First-principles data

AgIn<sub>2</sub>Ga<sub>3</sub>S<sub>4</sub>Se<sub>4</sub> (P2, no. 3)
functional: PBEsol+D3
remark: doubtful: it includes the strain energy of another functional's geometry
AgIn<sub>5</sub>S<sub>4</sub>Se<sub>4</sub>–AgGa<sub>5</sub>S<sub>4</sub>Se<sub>4</sub> mixing energy (P-42m endmembers as reference): 4.152 meV/atom